DFT results

BiSbTe2 in No. 156, substitutional Mo on the Sb site (site 3 of 3), 1 in every 9 substituted
functional: MACE-MPA-0+D3(BJ) (machine-learned potential)
energy of substitution: 1.7 eV

SrCu4As2 in R-3m, S substituting for As, 1 in 8
functional: DFT-r2SCAN
energy of substitution: -0.3 eV

VCoSb in F-43m, W substituting for V, 1 in 8
functional: MACE-MPA-0 (machine-learned potential)
energy of substitution: 1.5 eV

WMoS3Se in No. 156, substitutional Fe on the Mo site, 1 in every 4 substituted
functional: PBE+D3(BJ)
energy of substitution: 2.8 eV

In4Sb3As in No. 215, substitutional Hg on the In site, 1 in every 16 substituted
functional: revTPSS
remark: doubtful: it includes the strain energy of another functional's geometry
energy of substitution: 0.7 eV

MgZnO2 in No. 47, substitutional Li on the Mg site (site 1 of 2), 1 in every 12 substituted
functional: PET-OMat-S (machine-learned potential)
energy of substitution: 1.7 eV

GeSi15 in No. 38, substitutional B on the Si site (site 10 of 11), 1 in every 30 substituted
functional: PET-OMAD-S (machine-learned potential)
energy of substitution: 0.3 eV

Cd3HgZn2S6 in Cm, Mg substituting for Cd (site 2 of 3), 1 in 9
functional: DFT-r2SCAN
energy of substitution: -1.8 eV

β-TaNO in P21/c, F substituting for O, 1 in 8
functional: DFT-r2SCAN
energy of substitution: 0.7 eV

Ga4Al2As5Sb in No. 156, substitutional Ge on the As site (site 2 of 5), 1 in every 15 substituted
functional: WC
remark: doubtful: it includes the strain energy of another functional's geometry
energy of substitution: 1.3 eV

HfSi4C5 in I-4, N substituting for C (next to 4 Si), 1 in 20
functional: DFT-r2SCAN
energy of substitution: -0.4 eV

NbC in No. 216, substitutional Al on the Nb site, 1 in every 16 substituted
functional: PET-OMAD-S (machine-learned potential)
energy of substitution: 0.7 eV